Computed values

Within PBEsol on HSE06 geometries, the In–N complex (In_Zn–N_O) in wurtzite zinc oxide (charge +1, spin 1/2, about C1 symmetry, nucleus: Zn with 3 O at 1.93 to 1.96 Å and 1 N at 2.12 Å, 2.12 Å from the atom with the most spin) (remark: the isotropic part lacks core polarization) is found to have an isotropic ⁶⁷Zn hyperfine coupling a of -15.2 MHz and an axial ⁶⁷Zn hyperfine coupling b (A∥ = a + 2b) of 7.89 MHz.